Calculated properties

According to DFT (r2SCAN), MoNi2Ga in P4/mmm, No. 123 has a volume per atom of 12.4 A^3/atom.
According to DFT (r2SCAN), Hf3Nb3Pt2 in Pmm2, No. 25 (-4.5% uniaxial strain along [010]) has a volume per atom of 17.8 A^3/atom.
According to DFT (PBEsol), Pd8Sn2Bi in C2/m, No. 12 (-0.8% uniaxial strain along [100]) has a volume per atom of 16.5 A^3/atom.
According to GFN1-xTB (tight binding), In8As7Sb in I-42m, No. 121 has a volume per atom of 28.7 A^3/atom.
At the SevenNet-l3i5 (machine-learned potential) level, Ta7Mo in R-3m, No. 166 shows a volume per atom of 18.0 A^3/atom.
At the DFT (r2SCAN) level, FeCoSi in Pnma, No. 62 (at 10 GPa) (remark: doubtful) shows a volume per atom of 10.5 A^3/atom.
According to DFT (r2SCAN), TiV3Sn2Ge2 in P3m1, No. 156 (remark: doubtful) has a volume per atom of 18.1 A^3/atom.
According to OFR2, Mo5W4 in P-3m1, No. 164 has a volume per atom of 15.6 A^3/atom.
According to DFT (PBEsol), Al3BP3Sb in Amm2 has a volume per atom of 19.9 A^3/atom.
According to SCAN+rVV10, γ-TiAl in P4/mmm has a volume per atom of 16.0 A^3/atom.
According to DFT (r2SCAN), Mo3C in Pnma, No. 62 has a volume per atom of 12.8 A^3/atom.
At the PET-OMat-S (machine-learned potential) level, Si2CSn in Pmm2, No. 25 (at 1.5 GPa) shows a volume per atom of 17.6 A^3/atom.